Calculated properties

r²SCAN gives NaAuGe [Imm2] a mass per unit volume of 8.04 g cm⁻³, an E_hull (compound itself excluded from the hull) of -45 meV atom⁻¹, an E_coh of 3.12 eV/atom and a density of states at the Fermi level of 0.26 per eV per atom.
r²SCAN gives FeTi4Zn [P4/mmm] a mass per unit volume of 5.75 g cm⁻³, an E_hull (compound itself excluded from the hull) of 20 meV atom⁻¹, an E_coh of 4.29 eV/atom and a density of states at the Fermi level of 0.59 per eV per atom.